[PBEsol+DMFT] Ir5RhAl6 in Cmmm, (010) surface, 6.3 Å film: calculated E_gap = 0.00 eV
[WC] Cu2PuSi2 (100) in I4/mmm, tetragonal, 7.9-Å-thick slab (remark: not the ground state): calculated E_gap = 0.00 eV
[HSE06] Mg2SSe4Zn3 (11-20) in R3m, rhombohedral, 6.0-Å-thick slab: calculated E_gap = 3.27 eV
[LDA+U+SOC] monteponite (cadmium oxide): calculated E_gap = 0.00 eV; vs observed: optical gap 2.29 eV (polycrystal, direct, Burstein-shifted, electron concentration 0.9 to 1.6e20 cm-3, photocurrent quantum yield spectra)
[HSE06] C4NbZr4, thin film exposing the (001) face, ca. 9 Å thick, in the ordered crystal's own setting, outermost C sites occupied by Ge: calculated E_gap = 0.00 eV
[r2SCAN] EuGe2Rh2 (100) in I4/mmm, tetragonal, 4.1-Å-thick slab: calculated E_gap = 0.00 eV
[HSE06+D3(BJ)] Pt3S3Se5V in Cm, monoclinic: calculated E_gap = 0.00 eV
[HSE06] MgPdZnZr (110) in F-43m, cubic, 4.6-Å-thick slab: calculated E_gap = 0.00 eV